cesium cobalt iron oxide CsCoFeO4 in P63; r2SCAN+U; formation energy: -1.43 eV/atom
Cs2SnO2S in Cmcm; PBE; volume: 26.0 Å³/atom
cesium rhodium niobium telluride Cs2Rh3Nb3Te12 in P1, ISPIN = 1; r2SCAN+rVV10; calculated least direct gap: 0.67 eV
LiPrAl2 intermetallic in Cmcm; r2SCAN; formation energy: -0.24 eV/atom
sodium copper tantalum selenide Na2CuTaSe4 in I222; HSE06; formation energy: -0.93 eV/atom
silver lead oxide Ag5Pb2O6 in P1; r2SCAN; magnetic moment: 0.00 μB/atom
gold iridium fluoride AuIrF6 in P-1; r2SCAN; density: 7.34 g/cm³; energy above competing phases: 31 meV/atom; cohesive energy: 3.38 eV/atom
cadmium zinc beryllium sulfide CdZn3BeS5 in P1; PBE; volume: 19.9 Å³/atom
MgMn4Co2Ni3 intermetallic in Pm; r2SCAN; density: 7.31 g/cm³; cohesive energy: 4.01 eV/atom; states at Fermi level: 0.265 per eV per atom
K2Ca8Pb3Bi2 intermetallic in I4/mmm; PBE; calculated least direct gap: 0.85 eV
sulvanite-type Cu3NbTe4; HSEsol; formation energy: -0.40 eV/atom
NiGeO3 in R-3; r2SCAN; formation energy: -1.57 eV/atom